{"compound": "CoAgAl", "space_group": "P3m1", "system": "(11-20) surface, 5.6 Å film", "method": "PBEsol", "density of states within about 0.2 eV of the Fermi energy [states/eV per atom]": 0.964, "DOS spin polarization near EF [%]": -59.30, "maximum local spin moment [μB]": 1.556}
{"compound": "CuAl2-type Ta2Ni (101) surface", "system": "5.6 Å slab", "method": "PBE", "density of states within about 0.2 eV of the Fermi energy [states/eV per atom]": 1.038}
{"compound": "ordered NiGe0.5Si0.5 (100) surface", "space_group": "No. 31", "system": "8.5 Å slab", "method": "PBE", "density of states within about 0.2 eV of the Fermi energy [states/eV per atom]": 0.485}
{"compound": "CrB-type niobium monoboride", "method": "PBE", "density of states within about 0.2 eV of the Fermi energy [states/eV per atom]": 0.243}
{"compound": "nickel diantimonide (NiSb2)", "space_group": "No. 58", "system": "(010) slab, 12.5 Å slab", "method": "LDA", "density of states within about 0.2 eV of the Fermi energy [states/eV per atom]": 0.550}
{"compound": "fluorite-type PtSn2", "method": "MS2", "density of states within about 0.2 eV of the Fermi energy [states/eV per atom]": 0.351, "average electron speed at the Fermi level [10⁵ m/s]": 8.887}
{"compound": "AuAg (10-11) surface", "space_group": "No. 166", "system": "5.0 Å slab", "method": "PBEsol", "density of states within about 0.2 eV of the Fermi energy [states/eV per atom]": 0.280}
{"compound": "elemental silver (Ag)", "method": "PBE", "remark": "doubtful", "density of states within about 0.2 eV of the Fermi energy [states/eV per atom]": 0.275}